Calculated properties

Stillinger-Weber (force field) predicts that Hg5S2Se3 (R3m) has a Hill shear modulus of 20.73 GPa, a VRH-averaged elastic modulus E of 55.56 GPa, an elastic stiffness coefficient c11 of 88.40 GPa, an elastic stiffness coefficient c12 of 44.45 GPa, an elastic stiffness coefficient c13 of 40.91 GPa and an elastic stiffness coefficient c33 of 91.03 GPa.